Calculated properties

r2SCAN on HSE06 geometries gives a Mg-for-Si substitution next to a B-for-Si substitution in alpha-quartz silica (P3₂21, #154) (charge 0, spin 1/2, about C1 symmetry, nucleus: Si with 4 O at 1.57 to 1.66 Å, 4.27 Å from the atom with the most spin) (remark: the isotropic part lacks core polarization) a Fermi-contact hyperfine coupling a for silicon-29 of -0.96 MHz and an anisotropic HF interaction constant b for ²⁹Si (defined by A∥ = a + 2b) of -0.28 MHz.
r2SCAN with semicore states gives a Zn atom (bonded to 4 O at 1.99 to 2.02 Å) in amorphous-phase InGaZnO₄ (non-defective cell, melt-quench realization 7) (remark: such values missed their lab check; a learned potential made the glass) a ⁶⁷Zn quadrupole coupling constant (C_Q) of 16.8 MHz.